Simulation summary

- FeZnP2O7 [P1]: PBEsol+DMFT largest lasting moment of a d shell in the paramagnet 3.872 μB, largest instantaneous moment of a d shell 3.889 μB
- Ru4Al3In9 [P1]: PBEsol+DMFT largest lasting moment of a d shell in the paramagnet 0.048 μB, largest instantaneous moment of a d shell 1.427 μB, mass enhancement of the quasiparticles 1.061
- Ru2ZrSi [Fm-3m], external pressure of 3 GPa: PBEsol+DMFT largest lasting moment of a d shell in the paramagnet 0.000 μB, largest instantaneous moment of a d shell 1.433 μB
- PbPd2Mn [Fm-3m], under biaxial strain of +1.2% in the (001) plane: PBEsol+DMFT largest lasting moment of a d shell in the paramagnet 4.027 μB, largest instantaneous moment of a d shell 4.098 μB
- TiNbAl [P63/mmc]: PBEsol+DMFT largest lasting moment of a d shell in the paramagnet 0.099 μB, largest instantaneous moment of a d shell 1.730 μB, mass enhancement of the quasiparticles 1.139
- PdFeSc2 [P4/mmm]: PBEsol+DMFT largest lasting moment of a d shell in the paramagnet 0.195 μB, largest instantaneous moment of a d shell 1.661 μB, mass enhancement of the quasiparticles 1.178
- In3NiCo2 [P4/mmm]: PBEsol+DMFT largest lasting moment of a d shell in the paramagnet 0.470 μB, largest instantaneous moment of a d shell 1.432 μB, mass enhancement of the quasiparticles 1.833
- InPd3 [Pmm2]: PBEsol+DMFT largest lasting moment of a d shell in the paramagnet 0.025 μB, largest instantaneous moment of a d shell 0.674 μB, mass enhancement of the quasiparticles 1.046
- WVS2Te2 [P3m1]: PBEsol+DMFT largest lasting moment of a d shell in the paramagnet 0.678 μB, largest instantaneous moment of a d shell 1.933 μB, mass enhancement of the quasiparticles 1.611
- Ag4Nb [I4/m]: PBEsol+DMFT largest lasting moment of a d shell in the paramagnet 0.868 μB, largest instantaneous moment of a d shell 2.033 μB, mass enhancement of the quasiparticles 1.522
- NiSrSeO6 [P312], external pressure of 6 GPa: PBEsol+DMFT largest lasting moment of a d shell in the paramagnet 0.016 μB, largest instantaneous moment of a d shell 1.171 μB
- RuV3 [Immm]: PBEsol+DMFT largest lasting moment of a d shell in the paramagnet 0.167 μB, largest instantaneous moment of a d shell 1.867 μB, mass enhancement of the quasiparticles 1.249